r²SCAN on HSE06 geometries gives the (Hf_In + Mg_In) complex in bixbyite In2O3 (charge +1, spin 1/2, on the In site with 6 O at a mean 2.18 Å and the In site with 6 O at a mean 2.19 Å, about C1 symmetry, nucleus: In with 6 O at 2.12 to 2.32 Å, 4.82 Å from the atom with the most spin) a ¹¹⁵In nuclear quadrupole coupling constant of -89.3 MHz and a spin-up minus spin-down electron count in the atom's Voronoi cell of 0.000 electrons.